- PbSn4S8 (space group R-3m): HSE06 computed band-gap energy 0.0 eV